DFT results

When CsCl-type RuAl is calculated with r²SCAN (remark: without LO-TO splitting), the highest zone-center phonon is 325 cm-1. We ran GGA-PBEsol on rhombohedral LaAlO3 (pressure: 12 GPa) (remark: without LO-TO splitting) and found that its highest zone-center phonon is 823 cm-1. When RbLuSe2 [R-3m] (+2.25% shear strain between [11-20] and [1-100]) is calculated with SevenNet-0 (machine-learned potential), the lowest optical phonon at the zone centre (negative if imaginary) is 57.43 cm⁻¹. We ran MS2 on Nb2TaCN2 [I4mm] (remark: doubtful: it includes the strain energy of another functional's geometry) and found that its formation energy is -0.9 eV/atom. When Al4Te2SeS [#156] is calculated with PBE+D3(BJ), the calculated smallest direct gap is 1.310 eV. We ran PBEsol+U on ScBi2FeO6 [R3] and found that its magnetic moment is 0.5 μB/atom. When GaAlP2 [#160] (+2.4% [0001]/[1-100] shear strain) is calculated with GFN1-xTB (tight binding), the lowest optical phonon at the zone centre (negative if imaginary) is 65.65 cm⁻¹. When CsCd4P3 [#166] is calculated with LDA (remark: without LO-TO splitting), the highest zone-center phonon is 292 cm-1. When Cu2ZnO4 [#141] ((100) in-plane biaxial strain of -1.5%) is calculated with GGA-PBEsol, the energy relative to the unstrained cell is 3.307 meV/atom and the mean in-plane stress, positive in tension is -2.925 GPa. When In2GaAlO6 [#8] ((001) in-plane biaxial strain of +2%) is calculated with GGA-PBE, the electron effective mass is 0.21 m_e. We ran PET-OMat-S (machine-learned potential) on La2CrO6 [#121] ((001) in-plane biaxial strain of -1.5%) and found that its energy relative to the unstrained cell is 3.011 meV/atom and its mean in-plane stress, positive in tension is -1.999 GPa. We ran r²SCAN on α-Ta2C [#164] ((0001) in-plane biaxial strain of +2.4%) (remark: doubtful: it includes the strain energy of another functional's geometry) and found that its energy relative to the unstrained cell is 15.97 meV/atom. We ran GGA-PBEsol on ZnNi2O4 spinel and found that its volume is 10 Å³/atom. When CdZn2SeTe2 [#8] ((010) in-plane biaxial strain of +2.4%) is calculated with GGA-PBEsol, the hole mass (harmonic mean over directions) is 0.134 m_e, the energy relative to the unstrained cell is 9.104 meV/atom and the mean in-plane stress, positive in tension is 2.154 GPa. When Si4GeC3 [#215] ((110) in-plane biaxial strain of -3%) is calculated with GGA-PBE (remark: doubtful), the energy relative to the unstrained cell is 27.51 meV/atom. When a sheet of WSSe is calculated with GGA-PBE, the calculated smallest direct gap is 1.704 eV.